Ag2InScO4 [P-3m1] by hybrid DFT (HSE06) -> calculated bandgap 2.18 eV
TiNiCuAl [F-43m], at 4 GPa by SCAN -> cell volume per atom 12.5 Å³/atom
Be3Zn3Se5Te [P3m1] by DFT (PBEsol) (remark: doubtful) -> mean clamped-ion dielectric constant 6.988, long-wavelength index of refraction (isotropic average) 2.643
CaIrRuGe2 [I-4m2] by optB86b-vdW -> mean density of states in a window of roughly ±0.2 eV centred on E_F 0.505 states/eV per atom
CaHgCl2 [R-3m], +1.12% shear strain between [0001] and [11-20] by DFT (PBEsol) -> lowest zone-centre optic mode frequency (negative when imaginary) 12.97 cm-1, mean clamped-ion dielectric constant 3.321, long-wavelength index of refraction (isotropic average) 1.822
SnSi5 [P3m1], +1.5% biaxial strain in the (0001) plane by mBEEF -> strain energy 6.672 meV atom⁻¹, ⟨σ_∥⟩ (tension positive) 2.892 GPa
SnPt2S2Te2Se2 [Cm] by HSE06+D3(BJ) (remark: doubtful: it relaxed to a cell whose proportions differ from the given one's by over 8%) -> calculated bandgap 0.00 eV
Ruddlesden–Popper Sr3Ti2O7 [I4/mmm], +1.6% biaxial strain in the (001) plane, other dimensions held by revM06 -> calculated lowest direct band-gap energy E_dir 5.675 eV
NaMoGa2F6 [Fm-3m] by DFT (r2SCAN) (remark: doubtful) -> directional harmonic mean hole mass ⟨1/m_h*⟩⁻¹ 7.093 mₑ
bixbyite In2O3 [Ia-3] by hybrid DFT (HSE06) -> calculated lowest direct band-gap energy E_dir 2.601 eV; vs experiment: band gap = 2.8 eV (cubic, direct)
Y2LuAuZn2 [P-3m1] by DFT (PBEsol) -> calculated bandgap 0.00 eV
In4GaAl3As8 [I-4m2] by DFT (r2SCAN) -> directional harmonic mean hole mass ⟨1/m_h*⟩⁻¹ 0.141 mₑ
Ba3Sr3Zn2 [Immm] by WC -> heat of formation -0.03 eV atom⁻¹
BaZrV2O8 [P-3m1] by HSE06+BSE -> binding energy of the first direct exciton 1.477 eV, lowest dipole-allowed exciton energy 3.253 eV, n(589 nm) with excitonic effects 2.027
HfSn3Zr4O2 [Fmmm] by DFT (PBEsol) -> cell volume per atom 19.0 Å³/atom
Si3Ge2Sn [I-4m2], -1.2% uniaxial strain along [001] by DFT (LDA) -> strain energy 0.954 meV atom⁻¹, tension-positive uniaxial stress -1.099 GPa
Na3VS2Se2 [Fmm2] by r²SCANh -> cell volume per atom 23.2 Å³/atom
A15 Nb3Au by DFT (LDA) (remark: doubtful: it includes the strain energy of another functional's geometry) -> heat of formation -0.11 eV atom⁻¹
Ti2InP [P63/mmc] by hybrid DFT (HSE06) -> heat of formation -0.80 eV atom⁻¹
BeCdSn2As4 [I-4] by DFT (PBEsol) -> compression modulus 60 GPa
β-HgS, -0.5% uniaxial strain along [001] by PBEsol+D3 -> strain energy 0.007 meV atom⁻¹, tension-positive uniaxial stress -0.006 GPa
TaRh2 [Cmcm], on the lattice of TaPt2 by optPBE-vdW -> mean density of states in a window of roughly ±0.2 eV centred on E_F 1.060 states/eV per atom
AgBGeO4 [I-4] by RPA@r²SCAN -> heat of formation -1.74 eV atom⁻¹
RbCdInF6 [P312] by r²SCAN+D3(BJ)-ATM -> CBM effective mass 0.61 mₑ
Ta3Cu2 [I4/mmm] by optB86b-vdW -> cell volume per atom 15.6 Å³/atom
TaIrGe [F-43m] by DFT (r2SCAN) -> static relative permittivity 24.0
CaY2Cu2Au [I4mm] by DFT (PBEsol) -> compression modulus 67 GPa
LiCuSc2Te4 [I-42m] by MVS (remark: doubtful) -> directional harmonic mean hole mass ⟨1/m_h*⟩⁻¹ 1.652 mₑ
LaNiSi2 [R3m] by SevenNet-0 (machine-learned potential) -> heat of formation -0.71 eV atom⁻¹
MgZnGeS4 [I-4] by PBEsol+D3(BJ) -> calculated bandgap 2.36 eV
In4AlGaP2Sb4 [P1] by DFT (r2SCAN) -> directional harmonic mean hole mass ⟨1/m_h*⟩⁻¹ 0.090 mₑ, highest Γ-point phonon frequency of the simulation cell 407.1 cm-1, alloy formation enthalpy from the Cm parent compounds In2AlPSb2 and In2GaPSb2 0.337 meV atom⁻¹
HfAg2In [P2/m] by BEEF-vdW -> cell volume per atom 20.7 Å³/atom